DFT results

Compound, System, Theory, Remark, Result
hydrogen interstitial near the heterointerface of an amorphous La2O3 film on amorphous HfO2, "site in a-La2O3 at 6.3 Å from interface no. 2, bound to 1 O in the +1 state and to 4 La in the -1 state", HSE06, "one site in one model; a metastable level; the H stays a proton, with its electrons on the stack's own atoms; its depth differs with its charge; this method missed its lab check; includes rebonding", "vertical transition level relative to the a-La2O3 valence band maximum, q = -1 → 0 -0.16 eV; lattice relaxation energy following the vertical -1 → 0 transition 2.40 eV; configuration coordinate displacement ΔQ for the 0/-1 transition 16.9 amu^½ Å"
oxygen interstitial near the heterointerface of an amorphous La2O3 film on amorphous SiO2, "charge-dependent bonding (+2: 3 La + 1 O, -2: 4 La), 5.3 Å within a-La2O3 from interface 1", HSE06, one site in one model; a metastable level; includes a wider rearrangement of the stack; the defect moves or rebonds away from this site; this method missed its lab check; includes rebonding, "vertical transition level relative to the a-La2O3 valence band maximum, q = -1 → -2 3.01 eV; lattice relaxation energy following the vertical -1 → -2 transition 1.93 eV; configuration coordinate displacement ΔQ for the -1/-2 transition 11.8 amu^½ Å"